First-principles data

Q: What does r2SCAN give for HgZn5Se4Te2 in P31m?
A: The volume is 26 Å3/atom.